Calculated properties

## ordered Hf0.5Zr0.5O2 (space group #7), N incorporated on the O sublattice, polar orthorhombic phase, Hf and Zr in alternate (001) planes, charge 0, spin 1/2, on the O site with 2 Hf and 1 Zr at a mean 2.11 Å, about C1 symmetry, nucleus: Hf with 1 N at 2.10 Å and 6 O at 2.11 to 2.24 Å, 2.1 Å from the atom with the most spin
PBEsol on HSE06 geometries results
remark: this charge is never the stable one
spin density integrated over the atom's Voronoi cell: -0.002 electrons

## Si-I, substitutional C paired with Co in an interstitial position, charge 0, spin 1/2, about C2v symmetry, nucleus: Si with 4 Si at 2.35 to 2.46 Å and 1 Co at 2.66 Å, 2.66 Å from the atom with the most spin, mean of 4 alike
hybrid DFT (HSE06) results
spin density integrated over the atom's Voronoi cell: -0.023 electrons
p-orbital spin population in the atom's PAW sphere: -0.010 electrons
d-orbital spin population in the atom's PAW sphere: 0.001 electrons